{"compound": "bare Ru(0001) versus methylated amorphous SiO2 (a model of SiOCH), with 2.8 Si-CH3 and 1.4 OH per nm²", "system": "initial uptake of tricarbonyl(trimethylenemethane)ruthenium after the inhibitor benzenethiol (100 Pa; a full layer wherever it stays), precursor at 10 Pa", "method": "transition-state theory on r²SCAN+rVV10 (no better than guessing on published processes)", "remark": "this method missed its lab check on sticking probabilities; first steps on ideal surfaces, not a film's selectivity; one patch of a glass that a learned potential made; the limits are for a further step that takes 1 s or no time; the slab may have a lower form; this approach missed its lab check on selectivity; uptake on Ru(0001) is rough; uptake on SiOCH may be too low", "lower bound on the uptake rate on Ru(0001) relative to that on SiOCH at 250 °C, as log10": -1.5, "lower bound on the uptake rate on Ru(0001) relative to that on SiOCH at 350 °C, as log10": -1.3, "upper limit of log10 of the uptake rate on Ru(0001) over that on SiOCH at 250 °C": -0.1, "upper limit of log10 of the uptake rate on Ru(0001) over that on SiOCH at 350 °C": 2.1}